Simulation summary

Q: What does rev-vdW-DF2 give for ordered Hf$_{0.2}$Zr$_{0.8}$S$_{0.2}$Se$_{1.8}$ [Cm]?
A: The energy of mixing from Hf5SSe9 and Zr5SSe9 in the Cm structure is -0.921 meV/atom.